DFT results

WO(PO4) in C2/c
functional: DFT-HSE06
highest W on-site moment magnitude within atom-centered spheres: 0.43 Bohr magnetons